{"formula": "AsCaLaTe", "sg": "R3m", "xc": "RPA@r2SCAN", "E_form [eV/atom]": -1.71}
{"formula": "BaCu", "sg": "R3̄m", "xc": "SevenNet-l3i5 (machine-learned potential)", "E_form [eV/atom]": -0.10}
{"formula": "AgBrCaSe", "sg": "R3̄m", "xc": "r2SCAN-L", "remark": "doubtful: it includes the strain energy of another functional's geometry", "E_form [eV/atom]": -1.46}
{"formula": "Nb6PtAg", "sg": "Pm-3", "xc": "HSE06", "remark": "doubtful: it includes the strain energy of another functional's geometry", "E_form [eV/atom]": -0.15}
{"formula": "GeIrTi", "sg": "P6̄m2", "xc": "SevenNet-0 (machine-learned potential)", "E_form [eV/atom]": -0.75}
{"formula": "Al₃As₆B₂Ga", "sg": "P3m1", "xc": "PET-OMAD-S (machine-learned potential)", "E_form [eV/atom]": -0.10}
{"formula": "KMg₂RbSb₂", "sg": "P4mm", "xc": "PET-OMat-S (machine-learned potential)", "E_form [eV/atom]": -0.58}
{"formula": "Ti2ZrVGe2", "sg": "P-4m2", "xc": "PBEsol", "E_form [eV/atom]": -0.54}